According to HSE06 hybrid DFT, NaBC [P-6m2] has an average volume per atom of 9 Å³/atom.
At the HSE12s level, Ni replacing Sn (10-fold site) in Pt₂Sn₃ [P6₃/mmc] (dopant: Ni, 16.7%) shows a D(E) averaged from about 0.4 eV below to about 0.4 eV above EF of 0.273 states/eV per atom, a spin polarization near the Fermi level of -0.60 %, a net spin magnetic moment per cell of 1.048 μ_B and a max. atomic spin moment ms of 1.033 μ_B.
At the PBEsol+DMFT level, NbV₂S₆ [P-31m] shows a max. long-lived d moment (PM state) of 0.751 μ_B, a maximum short-time (τ = 0) d-shell moment of 1.924 μ_B and a ratio of the quasiparticle effective mass to the band mass of 1.607.
At the r2SCAN meta-GGA level, the (010) Ga₂AlNAs₂ surface [Cm] (film 5.6 angstroms in thickness) shows an electron affinity (EA) of 4.4 eV.
At the r2SCAN+rVV10 level, a neutral vacant Hf site (3-fold site) in Hf₃AlC₂ MAX phase (36-atom cell, chemical potentials of the pure elements) (remark: doubtful: it includes the strain energy of another functional's geometry) shows a formation energy of 5.8 eV.
According to HSE06 hybrid DFT, Zn substituting for Cu in ScCuSnS3 [P21/m] (1 in 6) has a computed largest Eg near the Fermi energy of 1.477 eV and a computed energy of the lowest unoccupied state relative to the highest occupied state of 0.000 eV.
At the DFT (PBEsol) level, Fe substituting for Sn in Mn2CoSn [F-43m] (25% Fe) shows a D(E) averaged from about 0.4 eV below to about 0.4 eV above EF of 0.752 states/eV per atom, a spin polarization near the Fermi level of 44.72 %, a net spin magnetic moment per cell of 16 μ_B and a max. atomic spin moment ms of 3.325 μ_B.
According to HISS, the (101) Rb₂VCl₄Br₂ surface [I4/mmm] (film 11.5 angstroms in thickness) has a magnetic moment per atom of 0.1 μB/atom.
At the HSE06 hybrid DFT level, the (010) Rb₃Li₂I₅ surface [Immm] (film 6.1 angstroms in thickness) shows an IP of 6.1 eV.
According to HSE06 hybrid DFT, the (11-20) PtAg₃ surface [R-3m] (film 8.4 angstroms in thickness) (remark: doubtful) has a D(E) averaged from about 0.2 eV below to about 0.2 eV above EF of 0.290 states/eV per atom.
According to optB88-vdW, the (100) TiNb₄ surface [C2/m] (film 6.7 angstroms in thickness) has a γ_surf of 2.4 J/m^2.
At the r2SCAN meta-GGA level, W replacing Re in ReSTe [F-43m] (1 of 16 replaced) shows an a-axis length of 10.14 Å, a mean dopant-site bond length (CN = 3) of 2.341 Å and a volume change per atom of 0.109 %.
According to PET-OMat-S (machine-learned potential), Ga replacing Sn in a sheet of ZrSnS₄ (1 of 6 replaced) has a ΔE_sub of 0.4 eV.
According to PET-MAD-S 1.6 (machine-learned potential), CsLaPbF6 [P321] has an average volume per atom of 17 Å³/atom.
At the r2SCAN meta-GGA level, YRhIn [P-62m] shows an average volume per atom of 21 Å³/atom.
According to rVV10, a neutral vacant Mo site (site 1 of 2) in VMo₂TaS₈ [Pmm2] (24-atom cell, chemical potentials of the pure elements) has a formation energy of 4.6 eV.
According to r2SCAN meta-GGA, Cd₂MgO₃ [Cmc2₁] has a calculated density of 5.603 g/cm^3, a mean distance to the closest neighbouring atom of 2.042 Å, an a-axis length of 10.58 Å, a cell parameter along the b axis of 6.099 Å, a lattice parameter c of 5.456 Å and a mean separation ⟨d⟩ between cadmium and its 4 closest neighbors of 2.215 Å.
At the SCAN+rVV10 level, a neutral Ru vacancy (14-fold site) in Hf3TaRu4 [P4/mmm] (32-atom cell, from the pure elements) (remark: doubtful: it includes the strain energy of another functional's geometry) shows a formation energy of 2.2 eV.
According to DFT (PBEsol), Ir₄As₄TeSe₃ [R3] has an average volume per atom of 18 Å³/atom.
At the DFT-LDA level, VCo3 [Pm-3m] shows a D(E) averaged from about 0.4 eV below to about 0.4 eV above EF of 1.038 states/eV per atom.
At the HISS level, Ti₂NiAu [P4mm] shows a computed Eg of 0.0 eV.
At the DFT (PBEsol) level, Sc₂FeS₄ [I4₁/amd] shows an a-axis length of 7.307 Å and a lattice parameter c of 10.33 Å.
At the r2SCAN meta-GGA level, a neutral vacant Pt site (site 1 of 4) in Ti₂Pt₉Zn [P4/mmm] (24-atom supercell) shows a mean radial shift ⟨Δr⟩ of the defect's first neighbours (negative if inward) of -0.019 Å and a largest displacement of a host atom of 0.034 Å.
According to MACE-MPA-0+D3(BJ) (machine-learned potential), Ca₃Ga₂P₄ [C2/c] has an enthalpy of formation of -0.9 eV atom⁻¹.
At the r2SCAN meta-GGA level, a neutral Ti-on-Ir antisite defect in ZrTiIr₂Co₂Zn₂ [P-4m2] (32-atom supercell) (remark: doubtful: the result may have an error that comes from the set-up or the analysis) shows a mean radial shift ⟨Δr⟩ of the defect's first neighbours (negative if inward) of 0.008 Å.
At the optB88-vdW level, Al replacing Sn (site 2 of 2) in SnSi₃ [P-4m2] (dopant: Al, 16.7%) shows a computed energy of the lowest unoccupied state relative to the highest occupied state of 0.000 eV.
At the r2SCAN+D3(BJ)-ATM level, the (11-20) InGa₂B₂P₅ surface [R3m] (film 7.3 angstroms in thickness) shows an electron affinity (EA) of 4.4 eV.
According to SevenNet-l3i5 (machine-learned potential), Y₂NiZn [Fm-3m] has an average volume per atom of 21 Å³/atom.
At the r2SCAN meta-GGA level, Rb4SiO4 [P-1] shows an average electron effective mass of 0.45 mₑ.
According to DFT (PBEsol), the (010) Y₆As₅Bi surface [C2/m] (film 6.2 angstroms in thickness) has a γ_surf of 1.6 J/m^2.
At the MACE-MPA-0 (machine-learned potential) level, SrMg2Ag2Sn2 [R-3m] shows an enthalpy of formation of -0.4 eV atom⁻¹.
According to DFT (PBEsol), the (110) YSc₂Ir₃ surface [P4/mmm] (film 4.6 angstroms in thickness) (remark: doubtful) has a D(E) averaged from about 0.2 eV below to about 0.2 eV above EF of 0.376 states/eV per atom.